Computed values

Calculations on gaseous TiCl2(NMe2) (name: dichloro(dimethylamido)titanium) with binary-encounter-Bethe (BEB) theory on Hartree-Fock orbitals with an ωB97M-V threshold (remark: not checked against measurements; its ionization threshold is unsure; Hartree-Fock's electronic state may differ from DFT's) yield a peak total electron-impact ionization cross section of 16.6 Å² and an electron energy at the peak of the ionization cross section of 75 eV.
With LAK on r²SCAN geometries, we obtain for an O atom (bonded to 4 In; 3.61 Å from the defect) at an O vacancy (charge 0; the missing O was bonded to 2 In and 1 Ga; nearest metals Ga at 1.7 Å, In at 1.9 Å, In at 2.0 Å, Ga at 3.7 Å and In at 3.7 Å) in amorphous ternary oxide containing indium and gallium in a mole ratio of 1 to 1 (remark: such values missed their lab check; a learned potential made the glass; the structure isn't a minimum in HSE06) a quadrupole coupling C_Q of ¹⁷O of -3.05 MHz.
Calculations on a surface Ru atom (bonded to 9 Ru, and to O of the adsorbate; level with the adsorbate-free surface's top heavy atom; one of 2 alike) beside the adsorbed product of the step OMe* → H2C=O* + H* (earlier: OMe is adsorbed alone) on adsorbate-free Ru (0001) facet (surface concentration Γ = 0.99 nm⁻²) with r²SCAN ΔSCF on r²SCAN+rVV10 geometries (remark: the product may have lower forms) yield a core-level Ru 3d5/2 binding energy (from the Fermi level, calibrated to one measured line) of 279.80 eV, a core-level Ru 3d5/2 binding-energy shift (relative to the substrate's own line) of -0.19 eV, an initial-state part of the Ru 3d5/2 shift (relative to the substrate's own line) of -0.12 eV and a final-state (screening) part of the Ru 3d5/2 shift (relative to the substrate's own line) of -0.07 eV.
With ωB97M-V/C-PCM//B3LYP-D4, we obtain for the aqueous cleavage of the Si-Cl bond of Si(SiH3)3-Cl (a cluster model of silicon after a halogen's etch) by water (3 further explicit waters, in pure water, associative path) (remark: this method missed its lab check) a Gibbs energy barrier at 25 °C (largest rise from the reactants or any minimum reached first) of 28.9 kJ/mol and a log10 of the Eyring rate per bond in s⁻¹ (25 °C, in pure water) of 7.7.
Calculations on the reaction Ru(chd)(CO)3 → C9H7O3Ru* + H* (by C-H scission; Ru(chd)(CO)3 = tricarbonyl(1,3-cyclohexadiene)ruthenium) on Cu2O(100) with 5.6 bridging OH per nm² (a model of copper's native oxide) (1.43 nm² cell) with optB88-vdW//r²SCAN+rVV10 (remark: not checked against measurements) yield a reaction energy (from the separated reactants to the adsorbed products, with the surface annealed) of -0.23 eV.
With transition-state theory on r²SCAN+rVV10, we obtain for the reaction SiH4(g) → SiH3* + H* (dissociative adsorption) at the two atoms of one dimer (bare Si and bare Si) on otherwise Br-covered Si(001)-2×1 (2.36 nm² cell) (remark: this method missed its lab check on barriers) a log10 of the rate of crossing the barrier in s⁻¹ (from the gas at 1 Torr, per free site, 400 °C) of 4.6, a log10 of the rate of crossing the barrier in s⁻¹ (from the gas at 1 Torr, per free site, 600 °C) of 4.2, a log10 of the rate of crossing the barrier in s⁻¹ (from the gas at 1 Torr, per free site, 800 °C) of 4.0, a log10 of the rate of crossing the barrier in s⁻¹ (from the gas at 1 Torr, per free site, 1000 °C) of 3.9, a log10 of the rate constant of crossing the barrier in s⁻¹ (from the adsorbed state, 400 °C) of 10.8 and a log10 of the rate constant of crossing the barrier in s⁻¹ (from the adsorbed state, 600 °C) of 11.2.
Calculations on Ti_B at the (111) intrinsic stacking fault in boron nitride (#216) (net charge +1 e) with PBEsol on r²SCAN geometries (remark: not checked against measurements) yield a segregation energy (on the site nearest the fault plane, negative if bound, from the side of the polar fault on which the guest's energy is lower) of -0.423 eV.
With r²SCAN+rVV10, we obtain for a top Al atom (originally bonded to 3 F and 3 O) carrying 2 Br (the surface has 2 F fewer) on fluorine-passivated α-Al2O3(0001) with 10.2 fluorine atoms per nm² (restructured surface, 1.37 nm² supercell) (remark: the starting site has a lower form; the surface has many rebuilt forms, and lower ones may exist) a Bader charge of the Al atom of 2.55 e, a total Bader charge of the ligands of -1.55 e, an outward displacement of the Al atom of -0.05 Å, a length of the Al atom's shortest bond to the surface of 1.76 Å and a number of the Al atom's remaining bonds to the surface of 4.
With r²SCAN+rVV10, we obtain for one tungsten atom on an unsupported, defect-free monolayer of 1H-WS2 (where the atom settles on the sheet) a Bader charge of W of 0.62 e, a Hirshfeld moment of W of 4.04 μB, a net spin moment of 6 μB, a shortest W-S distance of 2.42 Å and a shortest W-W distance of 3.06 Å.
Calculations on the removal of one surface atom as GaF3(g) on GaN(0001), with OH on three in four of the top Ga atoms and H2O on the rest, after adsorbing 3.8 HF per nm² (1.05 nm² cell) with HSE06//r²SCAN+rVV10 (remark: not checked against measurements; a rebuilt layer, which a real surface needn't reach; an upper bound; the polar slab has an unscreened field; the starting surface has a lower form) yield a removal energy (at the easiest site found, with any ligands taken from the surface) of 2.38 eV.
With HSE06 on r²SCAN+rVV10 geometries, we obtain for a free-standing (001) film of 6 cation layers cut from polar orthorhombic (Pca21) Hf0.5Zr0.5O2 (polar axis c, Hf and Zr in alternate planes, 1×2 cell, with 3 × (OH⁻ added on the positive face and H⁺ added on the negative face) per 53 Å² cell) (remark: not checked against measurements; sensitive to the arrangement of H) a vacuum level at the polarization's positive face minus that at its negative face of 0.72 eV.
With RPBE on r²SCAN+rVV10 geometries, we obtain for one Sn atom on a free-standing graphene monolayer with a divacancy and 4 substitutional O at its rim (remark: not checked against measurements) a barrier to pass through the sheet from where it lands of 2.00 eV.
Calculations on the gas-phase reaction YCp2F → YCp2 + F with ωB97M-V//PBE0-D3(BJ) in PySCF (remark: not checked against measurements) yield a bond dissociation enthalpy at 298 K of 664.8 kJ/mol.
Calculations on HNMe2 adsorbed on bare hexagonal La2O3(0001) (molecularly adsorbed at 0.83 per nm²) with HSE06-D3//r²SCAN+rVV10 yield an adsorption energy (negative if bound) of -0.97 eV.
With PBEsol on HSE06 geometries, we obtain for Hf on Si's site in beta-Si3N4 (P63/m) (charge -1, spin 1/2, about Cs symmetry, nucleus: Hf with 5 N at 2.00 to 2.72 Å, part of the defect and with the most spin) (remark: hardly checked against measurements for such a metal; the orbital term is left out, and may be large; the isotropic part lacks core polarization) an isotropic ¹⁷⁷Hf hyperfine coupling a of 36.7 MHz and an axial ¹⁷⁷Hf hyperfine coupling b (A∥ = a + 2b) of 14.5 MHz.
Calculations on Pd on Mg's site in MgO (Fm-3m) with r²SCAN with HSE06 band edges (remark: such peaks were too low in GaN) yield an emission peak if radiative (electron capture at charge +1) of 2.63 eV.
Calculations on gaseous OsBr2 (name: osmium dibromide) with ωB97X-D3(BJ) yield a Os-Br distance (center to ligand) of 2.353 Å and a Br-Os-Br angle of 180 degrees.
With harmonic transition-state theory on RPBE//rev-vdW-DF2, we obtain for the reaction HF* → F* + H* on Mo(110) a log10 of the forward rate constant in s⁻¹ (200 °C) of 11.6, a log10 of the forward rate constant in s⁻¹ (300 °C) of 11.6, a log10 of the forward rate constant in s⁻¹ (400 °C) of 11.7, a log10 of the backward rate constant in s⁻¹ (300 °C, per site at unit coverages) of -0.2 and a log10 of the reaction probability per collision from the gas (300 °C) of -2.1.
With B2GP-PLYP-D3(BJ)//ωB97X-D3(BJ), we obtain for F atom loss from gaseous TaOF2 to form TaOF (remark: not checked against measurements) a bond dissociation energy at 0 K of 6.74 eV.
Calculations on the aqueous cleavage of the Si-Si bond of SiH3-SiH3 (a cluster model of silicon) by acid hydrolysis with H3O⁺ (explicit solvation by 3 extra waters, 1 molar etchant, direct channel, not via an adduct) with PBE0-D3(BJ)/SMD//B3LYP-D4 (remark: this method missed its lab check; probably too high, as the hydronium must stay beside the bond) yield a Gibbs energy barrier at 25 °C (largest rise from the reactants or any minimum reached first) of 167.6 kJ/mol and a log10 of the Eyring rate per bond in s⁻¹ (25 °C, 1 mol/L of etchant) of -16.6.
Calculations on HfI4 adsorbed on amorphous Ta2O5 surface with an OH density of 4.7 nm⁻² (1.27 nm² supercell, gas pressure 10 Pa) with transition-state theory on r²SCAN+rVV10 (remark: not checked against measurements; includes a surface proton's move; one patch of a glass that a learned potential made; the slab has a lower form) yield a log10 of the equilibrium fractional coverage by the intact molecule, ignoring reactions (250 °C) of 0.0.
Calculations on a C atom (bonded to H, 2 C and Ti; one of 5 alike) of gaseous (cyclopentadienyl)trimethoxotitanium (TiCp(OMe)3) (free gas-phase molecule) with r²SCAN on r²SCAN+rVV10 geometries yield a Bader charge of C (ground state) of -0.16 e and a Bader charge of C (with the core hole, counting its charge) of -1.28 e.
With PBEsol, we obtain for the non-polar Pbcn phase of HfO2 with 3.12% of the cations replaced by Sc and 3.12% by Nb (no applied stress, one SQS realization with cell contents Hf30ScNbO64) (remark: not checked against measurements) an energy relative to the polar Pca21 phase of 57.5 meV per formula unit.
With CCSD(T)//ωB97X-D3(BJ), we obtain for the gas-phase dissociative ionization e⁻ + AsMe → As + CH3⁺ + 2 e⁻ (remark: not checked against measurements) a thermochemical threshold energy at 0 K of 12.06 eV.